At the r2SCAN level, AuLiH2 [R-3m] (uniaxial [0001] strain of +3%, laterally clamped) shows a strain energy Es of 2.466 meV per atom and a uniaxial stress (tension positive) of 2.773 GPa.

According to EAM (force field), Pt5W [P-62m] (at p = 6 GPa) has a frequency of the lowest Γ-point optical mode (negative values denote imaginary frequencies) of 61.19 cm⁻¹.